Q: What does r2SCAN ΔSCF on r2SCAN+rVV10 geometries give for a C atom (in C2H5; bonded to 3 H and C, and to Ru of the surface) of reacted ZnEt2 (split into C2H5Zn (on Ru) and C2H5 (on Ru)) on pristine RuAl(110) (at a coverage of 1.00/nm²) (remark: its lab check passed, but had no case like this; other products may be lower)?
A: The core-level C 1s binding energy (from the Fermi level, calibrated to one measured line) is 285.12 eV.

Q: What does ωB97M-V//ωB97X-D3(BJ) give for the reaction AlCl(SH)(g) + e⁻ → Al(SH)(g) + Cl⁻(g) (remark: not checked against measurements)?
A: The thermochemical threshold energy at 0 K is -0.42 eV.